Computed values

* bare Al(111), surface Al atom (bonded to 9 Al, and to Al of the adsorbate; 0.1 Å below the adsorbate-free surface's top heavy atom; one of 2 alike) beside the adsorbed product of the step AlCl3 → AlCl2* + Cl*, coverage 0.91 per nm²: r2SCAN+rVV10 (remark: the product may have lower forms) shortest Al–Al bond length 2.75 Å, Al-Al bond length (max) 2.97 Å, Al–Al bond distance to the adsorbed species 2.62 Å